Computed values

CuTe5 in C2/m
functional: rev-vdW-DF2
total magnetic moment per atom: 0.0 μB per atom

GeS in Cmcm
functional: rev-vdW-DF2
E_form: -0.3 eV/atom
measured: GeS (orthorhombic, Pnma): formation enthalpy -69 kJ/mol

SiO2 in I-42d, temperature: 600
functional: Boltzmann equation in PBEsol
average lattice thermal conductivity at 600 K from the Boltzmann transport equation (PBEsol): 4.06 W m-1 K-1
phonon thermal conductivity κph in the direction where it is lowest, from the Boltzmann equation with the PBEsol functional at 600 K: 4.05 W m-1 K-1
max/min anisotropy ratio of κ_lat at 600 K from Boltzmann transport calculations using the PBEsol functional: 1.00
average phonon linewidth-to-frequency ratio at 600 K from the Boltzmann transport equation with PBEsol: 6.80 %
relative contribution of phonon coherences to the lattice thermal conductivity at 600 K (BTE, PBEsol): 19.00 %

Zr2O3S in P4/nmm
functional: r²SCAN
crystallographic density Dx: 5.87 g/cm3
ΔE vs. competing phases: 42 meV/atom
cohesive energy Ec: 7.04 eV/atom